First-principles data

crystal & symmetry & theory & electron effective mass [m_0] \\
\hline
KI$_2$ & I4/mmm & r2SCAN+rVV10 & 0.69 \\
Na$_2$SnO$_3$ (disodium tin trioxide) & C2/c & r2SCAN meta-GGA & 0.36 \\
RhBa$_6$P$_2$Br$_3$ & C2/m & r2SCAN+rVV10 & 1.80 \\
Ag2Hg7P8I6 & C2/m & r2SCAN+rVV10 & 0.54 \\
Y$_2$NICl$_2$ & C2/m & r2SCAN+rVV10 & 2.40 \\
PtAgH$_2$Cl$_8$ & C2/m & r2SCAN+rVV10 & 2.60 \\
C$_6$H$_9$NO$_7$S & P$\bar{1}$ & r2SCAN+rVV10 & 21.00 \\
MnCd$_4$Te$_4$Se & I$\bar{4}$ & r2SCAN+rVV10 & 0.16 \\